Calculated properties

*SiCl₃ → *SiCl₂ + *Cl over Mo(110)
functional: rev-vdW-DF2
remark: not checked against measurements
energy of reaction with all species adsorbed separately: -0.94 eV

amorphous SiO2 with 4.1 OH per nm², reaction O-H* + HfCl4 → O-HfCl3* + HCl, 1.45 nm² cell
functional: rev-vdW-DF2//r2SCAN+rVV10
remark: not checked against measurements; one patch of a glass that a learned potential made; the slab has a lower form
ΔE_r for forming the adsorbed products from the non-interacting reactants: -0.82 eV
overall energy change of reaction from isolated reactants to isolated products: -0.43 eV
energy required to desorb the gaseous product: 0.40 eV

reaction cyclo[CH(SiH2)CHCHCHCH]* → (Cp)* + SiH2* on Si-terminated ZrSi2(021) (axes c < a < b)
functional: optB88-vdW//rev-vdW-DF2
remark: not checked against measurements
energy of reaction with all species adsorbed separately: -0.24 eV

CH₂C(O)CHC(CH₂)O(ads) → CH₂C(O)CHC(CH)O(ads) + H(ads) on Rh(111) at an I precoverage of 3.0 nm⁻², 1.01 nm² cell
functional: r2SCAN+rVV10//rev-vdW-DF2
remark: not checked against measurements; the slab's lower magnetic state isn't used
energy of reaction with all species adsorbed separately: 0.50 eV

*SiBr₂Cl → *SiBr₂ + *Cl on C54-TiSi₂(111) (Si-terminated)
functional: optB88-vdW//rev-vdW-DF2
remark: not checked against measurements
energy of reaction with all species adsorbed separately: 0.11 eV

amorphous Al2O3, reaction Al-O + H2S → Al-SH + H-O of one molecule with one Al-O bond, at one 1.88 Å bond picked for a low transition state and for a low product, with the attacked Al bonded to 5 O, and the leaving O to 3 Al at angles of 94° and 131° to the bond
functional: rev-vdW-DF2 on r2SCAN+rVV10 geometries
remark: the same calculation in r2SCAN+rVV10 missed its lab check on reaction energies; a learned potential made the glass; other bonds change too; the search is unsure in glasses with a metal; the attacked bond doesn't fully break
net reaction energy E_rxn (reference: molecule in vacuum and empty glass matrix, negative values favorable): 0.32 eV

clean (0001) facet of Ru, reaction RuO4 → RuO3* + O*, 1.01 nm² cell
functional: r2SCAN+rVV10
remark: not checked against measurements; other bonds change too; the path was followed in a higher electronic state
ΔE, separated reactants → adsorbed products, annealed surface: -5.64 eV

PH* → H* + P* on hexagonal MoSi₂(101̄1) (Si-terminated)
functional: r2SCAN+rVV10//rev-vdW-DF2
remark: not checked against measurements
energy of reaction with all species adsorbed separately: -0.86 eV

CHCHCCHO* + O* → CHCHCCO* + OH* on Cu(111)
functional: optB88-vdW//rev-vdW-DF2
remark: not checked against measurements
energy of reaction with all species adsorbed separately: -0.18 eV

reaction Ti(N(CH3)2)3(NH2)(Cp)* → Ti(N(CH3)2)3(Cp)* + NH2* on N/Ti-terminated TiN(100)
functional: r2SCAN+rVV10//rev-vdW-DF2
remark: this method puts whole depositions too far uphill
energy of reaction with all species adsorbed separately: 0.59 eV

H-terminated Si(100)-(2×1) (one H per dimer atom), etch step (*Si)2(*SiH)SiBr + HBr(g) → (*Si)2SiBr2 + *SiH2 (HBr breaking the Si-Si dimer bond), 1.18 nm² cell
functional: rev-vdW-DF2//r2SCAN+rVV10
remark: not checked against measurements
reaction energy from separated reactants to product: -0.56 eV

*CNH → *CN + *H over Ir(111)
functional: optB88-vdW//rev-vdW-DF2
remark: not checked against measurements
energy of reaction with all species adsorbed separately: 0.46 eV

the reaction Si3H8* + I* → SiH3SiH2SiH2* + HI* on Si-terminated Mo3Si(110)
functional: r2SCAN+rVV10//rev-vdW-DF2
remark: not checked against measurements; an adsorbate has partly split
energy of reaction with all species adsorbed separately: 0.90 eV

a-SiC:H (42 at.% H, Si₄₀C₄₄H₆₀), reaction Si-CH3 + NH3 → Si-NH2 + CH4 of one molecule with one Si-CH3 bond, at one 1.88 Å bond picked as typical, with the attacked Si bonded to 4 C, and the leaving C to 3 H and 1 Si at angles of 106°, 108° and 120° to the bond
functional: PBE0-D3(BJ) on r2SCAN+rVV10 geometries
remark: the same calculation in r2SCAN+rVV10 missed its lab check on reaction energies; the glass is a bond-switching model
reaction energy (relative to the gas-phase molecule and pristine glass, by-product in the gas phase, negative if exothermic): -0.65 eV

the reaction MoO(NH3)* → Mo(NH3)* + O* on Mo/N-terminated β-Mo2N(001)
functional: r2SCAN+rVV10//rev-vdW-DF2
remark: this method puts whole depositions too far uphill
energy of reaction with all species adsorbed separately: 0.91 eV

otherwise H-saturated Si(001)(2×1), reaction BH3(g) → BH2* + H* (dissociative adsorption; BH2 goes to the Ge atom and H to the Si atom) at the two atoms of one dimer (bare Si and bare Ge), 2.36 nm² cell
functional: rev-vdW-DF2//r2SCAN+rVV10
remark: not checked against measurements; other bonds change too
reaction energy relative to the separated reactants: -1.98 eV